[DFT (PBEsol)] AgMnSe2 [P-3m1, No. 164]: electronic DOS in a window of about ±0.4 eV centered on the Fermi energy = 0.499 states/eV per atom, electron spin polarization in an energy window around EF = 37.71 %, maximum local spin moment = 3.800 μ_B
[r2SCAN meta-GGA] TiPt7 [I4/mmm, No. 139], (100) surface plane, 9.7 Å thick layer: surface energy σ = 2.21 J/m2
[r2SCAN meta-GGA] caesium uranate (Cs2UO4) [I4/mmm, No. 139], (100) surface plane, 6.5 Å thick layer: electron affinity (EA) = 2.57 eV
[HISS] TaGaOCl4, Br_Cl center in a sheet, on 1 of 16 sublattice sites: VBM depth below vacuum = 8.01 eV
[r2SCAN+rVV10] Ni2Ag2In5Bi [P3m1], (11-20) surface, 9.0 Å film: calculated bandgap = 0.00 eV
[r2SCAN+rVV10] D024 TiPd3 [P63/mmc], Sb substituting for Ti (site 2 of 2), 1 in 12: electronic DOS in a window of about ±0.4 eV centered on the Fermi energy = 0.401 states/eV per atom
[r2SCAN meta-GGA] molybdenum hemicarbide (Mo2C) [P-31m, No. 162], Mg_Mo center, on 1 of 18 sublattice sites: substitutional energy = 0.29 eV
[r2SCAN meta-GGA] Ca4Cu3Zn [Pmm2, No. 25]: electronic DOS in a window of about ±0.4 eV centered on the Fermi energy = 0.581 states/eV per atom
[r2SCAN meta-GGA] CaIr4Si2 [P42/mnm], (001) surface, 3.8 Å film: average nearest-neighbor distance = 2.367 Å, geometric slab thickness excluding atomic radii = 2.349 Å, shortest interatomic distance = 2.265 Å
[SevenNet-0 (machine-learned potential)] GdTlTe2 [R-3m, No. 166], (11-20) surface plane, 8.8 Å thick layer: surface energy σ = 0.43 J/m2
[HSE06 hybrid DFT] hexagonal YGaO3 [P63cm, No. 185], Au_Ga center, on 1 of 6 sublattice sites: calculated max. energy gap near EF = 3.302 eV, calculated occupied-unoccupied gap = 3.302 eV
[DFT (PBEsol)] V5Al3 [I-4m2, No. 119], (100) surface plane, 3.7 Å thick layer: electronic DOS in a window of about ±0.2 eV centered on the Fermi energy = 1.106 states/eV per atom
[DFT-LDA] ordered GeS0.5Se0.5 [P3m1, No. 156], Sb_S center (site 1 of 3), on 1 of 12 sublattice sites (remark: doubtful: it includes the strain energy of another functional's geometry): substitutional energy = 1.37 eV
[r2SCAN meta-GGA] Sc6Sb2As3Te [C2/m, No. 12], neutral Te_As center (site 1 of 2), 36-site supercell: avg. 1NN radial relaxation around the defect (+ outward, − inward) = 0.160 Å, largest atomic shift in the host crystal = 0.184 Å
[MACE-MPA-0 (machine-learned potential)] Pd3PtSe8 [R-3, No. 148]: B0 = 72 GPa
[HSE06 hybrid DFT] MgHfNi2Bi2 [I-42d], (110) surface, 4.4 Å film: electron affinity (EA) = 3.57 eV